Calculated properties

near-interface trivalent silicon (two Si back bonds, one O back bond), HfO<sub>2</sub>/SiO<sub>2</sub> bilayer on Si(001), 0.6 Å into the Si from interface 1, the upper (001) face of Si against SiO2, total charge 0, reaction: Si• + H2S → Si-SH + H / RPBE (remark: one path at one site in one model; the released atom ends up bonded, not free; more than one step, with one saddle converged; not checked against measurements) / ΔE<sub>TS</sub> vs. DB⁰ + H<sub>2</sub>S(g) 1.91 eV